Calculated properties

Compound & Symmetry & System & Method & Formation energy (E$_F$ = E$_g$/2) [eV] \\
\hline
ordered CuGa$_{0.5}$Al$_{0.5}$Te$_2$ & I-4 & Co at the Cu position, Wyckoff 2c, x = 0, y = 0.5, z = 0.25, in the chemical potential limit that most favors the defect & r²SCAN+rVV10 with HSE06 band edges & 0.61 \\